First-principles data

zinc-blende GeSi (F-43m) / r²SCAN / ε_inf 13.0 / ε0 − ε∞ 0.01 / optical refractive index 3.60 / birefringence magnitude 0.000 / R (below Eg) 0.319 / electronic polarisability 8.13 Å³ per formula unit
Ti5Ru4Rh (P4/mmm) / r²SCAN / maximum phonon energy 46 meV
CNAS (NbAl3Ca3Si2O14) / r²SCAN / powder d_eff 0.57 pm/V / maximum second-order NLO coefficient d for co-polarized fundamental and SH waves 0.82 pm/V / Miller's rule coefficient Δ 0.056 pm/V
SrYScTe4 (P2/m), holes / r2SCAN + spin-orbit coupling (remark: The undoped crystal's own electrons and holes change the coefficient by 10 μV/K or more up to 10¹⁸ per cm³ at 600 K and up to 10¹⁹ at 900 K, and the second set's often at heavier doping and lower temperature too. Those values hang on the gap, and on giving electrons and holes the same relaxation time. r2SCAN usually makes a gap too narrow. HSE06 gives these bands a gap of 0.73 eV) / Seebeck coefficient at 900 K and a carrier concentration of 1e+18 cm⁻³ 42 μV K⁻¹ / Seebeck coefficient at 900 K and a carrier concentration of 1e+19 cm⁻³ 212 μV K⁻¹ / Seebeck coefficient at 900 K and a carrier concentration of 1e+20 cm⁻³ 172 μV K⁻¹ / Seebeck coefficient at 900 K and a carrier concentration of 1e+21 cm⁻³ 62 μV K⁻¹